Computed values

SOGGA run on RuCuAl2 (Fm-3m), Ge substituting for Al, 1 in 16 finished: density of states within about 0.4 eV of the Fermi level = 0.421 states/eV per atom